crystal  space group  theory  switching barrier upper bound [meV/atom]  ideal switching field upper bound [MV/cm]  non-polar reference's energy above the crystal [meV/atom]
ordered ZnGe0.5Si0.5N2  P21, no. 4  r²SCAN  341  61.0  341